amorphous As2Se3, reaction As-As + H2O → As-OH + H-As of one molecule with one As-As bond, at one 2.57 Å bond picked as typical, with the attacked As bonded to 2 Se and 1 As, and the leaving As to 2 Se and 1 As at angles of 96° and 97° to the bond by r2SCAN+rVV10 (remark: this method missed its lab check on reaction energies; a learned potential made the glass) => G(products) − G(reactants) at 25 °C with each gas at 1 bar 1.15 eV, G(products) − G(reactants) at 400 °C with each gas at 1 bar 1.76 eV, G(products) − G(reactants) at 900 °C with each gas at 1 bar 2.53 eV
borophosphosilicate glass with a 3:2:14 molar ratio of boron to phosphorus to silicon (model composition Si28B6P4O75), reaction P-O + HF → P-F + H-O of one molecule with one P-O bond, at one 1.56 Å bond picked as typical, with the attacked P bonded to 4 O, and the leaving O to 1 P and 1 Si at an angle of 151° to the bond by r2SCAN+rVV10 (remark: this method missed its lab check on reaction energies; the glass is a bond-switching model) => G(products) − G(reactants) at 25 °C with each gas at 1 bar 0.09 eV, G(products) − G(reactants) at 400 °C with each gas at 1 bar 0.67 eV, G(products) − G(reactants) at 900 °C with each gas at 1 bar 1.43 eV
hydrogenated amorphous silicon nitride (SiN:H) with 20% H (modelled as Si44N62H26), reaction Si-H + NH3 → Si-NH2 + H2 of one molecule with one Si-H bond, at one 1.46 Å bond picked as typical, with the attacked Si bonded to 1 H and 3 N, and the leaving H to 1 Si by r2SCAN+rVV10 (remark: this method missed its lab check on reaction energies; the glass is a bond-switching model) => Gibbs energy of reaction ΔrG (25 °C, by-product as a free gas, all partial pressures 1 bar) -0.48 eV, Gibbs energy of reaction ΔrG (400 °C, by-product as a free gas, all partial pressures 1 bar) -0.39 eV, Gibbs energy of reaction ΔrG (900 °C, by-product as a free gas, all partial pressures 1 bar) -0.31 eV
GeO2 (amorphous), reaction Ge-O + HF → Ge-F + H-O of one molecule with one Ge-O bond, at one 1.75 Å bond picked as typical, with the attacked Ge bonded to 4 O, and the leaving O to 2 Ge at an angle of 132° to the bond by r2SCAN+rVV10 (remark: this method missed its lab check on reaction energies; a learned potential made the glass; the attacked bond doesn't fully break) => G(products) − G(reactants) at 25 °C with each gas at 1 bar 0.25 eV, G(products) − G(reactants) at 400 °C with each gas at 1 bar 0.85 eV, G(products) − G(reactants) at 900 °C with each gas at 1 bar 1.62 eV
Na2Si2O5 (amorphous), reaction Na-O + H2O → Na-OH + H-O of one molecule with one Na-O bond, at one 2.33 Å bond picked as typical, with the attacked Na bonded to 5 O, and the leaving O to 1 Si and 3 Na at angles of 94°, 101° and 113° to the bond by r2SCAN+rVV10 (remark: this method missed its lab check on reaction energies; a learned potential made the glass; other bonds change too; the search is unsure in glasses with a metal; the attacked bond doesn't fully break) => G(products) − G(reactants) at 25 °C with each gas at 1 bar 0.95 eV, G(products) − G(reactants) at 400 °C with each gas at 1 bar 1.57 eV, G(products) − G(reactants) at 900 °C with each gas at 1 bar 2.35 eV
MgAl2O4 (amorphous), reaction Al-O + H2O → Al-OH + H-O of one molecule with one Al-O bond, at one 1.91 Å bond picked as typical, with the attacked Al bonded to 6 O, and the leaving O to 3 Al and 1 Mg at angles of 91°, 95° and 166° to the bond by r2SCAN+rVV10 (remark: this method missed its lab check on reaction energies; a learned potential made the glass; other bonds change too; the search is unsure in glasses with a metal) => G(products) − G(reactants) at 25 °C with each gas at 1 bar 0.42 eV, G(products) − G(reactants) at 400 °C with each gas at 1 bar 1.07 eV, G(products) − G(reactants) at 900 °C with each gas at 1 bar 1.89 eV
Si46N32C26H28 model of a-SiCN:H at 21 at% H, reaction Si-N + NH3 → Si-NH2 + H-N of one molecule with one Si-N bond, at one 1.84 Å bond picked for a low transition state, with the attacked Si bonded to 1 N and 3 C, and the leaving N to 3 Si at angles of 84° and 132° to the bond by r2SCAN+rVV10 (remark: this method missed its lab check on reaction energies; the glass is a bond-switching model; this glass's gap and easiest reactions may be those of defects) => G(products) − G(reactants) at 25 °C with each gas at 1 bar -0.36 eV, G(products) − G(reactants) at 400 °C with each gas at 1 bar 0.28 eV, G(products) − G(reactants) at 900 °C with each gas at 1 bar 1.11 eV
a-SiC:H with 42 at.% H (modeled as Si40C44H60), reaction Si-C + HF → Si-F + H-C of one molecule with one Si-C bond, at one 1.89 Å bond picked as typical, with the attacked Si bonded to 4 C, and the leaving C to 2 H and 2 Si at angles of 105°, 107° and 115° to the bond by r2SCAN+rVV10 (remark: this method missed its lab check on reaction energies; the glass is a bond-switching model) => G(products) − G(reactants) at 25 °C with each gas at 1 bar 0.60 eV, G(products) − G(reactants) at 400 °C with each gas at 1 bar 1.15 eV, G(products) − G(reactants) at 900 °C with each gas at 1 bar 1.88 eV
Zn2SiO4 (amorphous), reaction Zn-O + H2O → Zn-OH + H-O of one molecule with one Zn-O bond, at one 2.07 Å bond picked as typical, with the attacked Zn bonded to 5 O, and the leaving O to 1 Si and 3 Zn at angles of 96°, 117° and 121° to the bond by r2SCAN+rVV10 (remark: this method missed its lab check on reaction energies; a learned potential made the glass; other bonds change too; the search is unsure in glasses with a metal) => G(products) − G(reactants) at 25 °C with each gas at 1 bar 0.75 eV, G(products) − G(reactants) at 400 °C with each gas at 1 bar 1.41 eV, G(products) − G(reactants) at 900 °C with each gas at 1 bar 2.25 eV
methyl-terminated OSG (SiCOH) with Me/Si ≈ 0.67 (Si27C18O45H54 cell), reaction Si-O + HCl → Si-Cl + H-O of one molecule with one Si-O bond, at one 1.62 Å bond picked as typical, with the attacked Si bonded to 4 O, and the leaving O to 2 Si at an angle of 145° to the bond by r2SCAN+rVV10 (remark: this method missed its lab check on reaction energies; the glass is a bond-switching model) => G(products) − G(reactants) at 25 °C with each gas at 1 bar 1.08 eV, G(products) − G(reactants) at 400 °C with each gas at 1 bar 1.64 eV, G(products) − G(reactants) at 900 °C with each gas at 1 bar 2.35 eV
amorphous Si2N2O, reaction Si-O + NH3 → Si-NH2 + H-O of one molecule with one Si-O bond, at one 1.61 Å bond picked as typical, with the attacked Si bonded to 3 O and 1 N, and the leaving O to 2 Si at an angle of 122° to the bond by r2SCAN+rVV10 (remark: this method missed its lab check on reaction energies; a learned potential made the glass; other bonds change too; the attacked bond doesn't fully break) => G(products) − G(reactants) at 25 °C with each gas at 1 bar 2.50 eV, G(products) − G(reactants) at 400 °C with each gas at 1 bar 3.17 eV, G(products) − G(reactants) at 900 °C with each gas at 1 bar 4.01 eV
HfO2 (amorphous), reaction Hf-O + H2 → Hf-H + H-O of one molecule with one Hf-O bond, at one 2.17 Å bond picked as typical, with the attacked Hf bonded to 7 O, and the leaving O to 4 Hf at angles of 101°, 106° and 130° to the bond by r2SCAN+rVV10 (remark: this method missed its lab check on reaction energies; a learned potential made the glass; other bonds change too; the search is unsure in glasses with a metal; the attacked bond doesn't fully break) => G(products) − G(reactants) at 25 °C with each gas at 1 bar 2.57 eV, G(products) − G(reactants) at 400 °C with each gas at 1 bar 3.08 eV, G(products) − G(reactants) at 900 °C with each gas at 1 bar 3.76 eV